Simulation summary

Compound & System & Functional & Remark & Result \\
\hline
densified amorphous SiO2 & reaction Si-O + NH3 → Si-NH2 + H-O of one molecule with one Si-O bond, at one 1.61 Å bond picked as typical, with the attacked Si bonded to 4 O, and the leaving O to 2 Si at an angle of 148° to the bond & rev-vdW-DF2 on r2SCAN+rVV10 geometries & not checked against measurements; the glass is a bond-switching model & pre-reactive complex energy relative to the separated reactants (free molecule and empty glass) -0.07 eV \\
β-Ga$_{2}$O$_{3}$ & complex formed by a lithium atom occupying a gallium lattice site and a hydrogen interstitial defect, 4-coordinate Ga site, mean Ga–O bond length 1.84 Å, spin-only moments 2 μB (charge +1) and 1 μB (charge 0) & HISS & such values missed their lab check & full width at half maximum of the emission band at 0 K for electron capture at charge +1 0.64 eV \\
gas-phase oxidative addition Pt(acac)2 + N2H4 → Pt(acac)2(NH2)2 & acac: acetylacetonate & ωB97M-V//ωB97X-D3(BJ) & spin-contaminated & Eckart tunneling correction factor for the highest transition state at 100 °C 1.3; Eckart tunneling correction factor for the highest transition state at 200 °C 1.2; Eckart tunneling correction factor for the highest transition state at 300 °C 1.1; Eckart tunneling correction factor for the highest transition state at 400 °C 1.1 \\
gaseous SnCl3(SMe) & name: trichloro(methanethiolato)tin & binary-encounter-Bethe (BEB) theory on G0W0 levels//ωB97X-D3(BJ) & this method missed its lab check & σ$_{max}$ (total electron-impact ionization) 20.3 Å² \\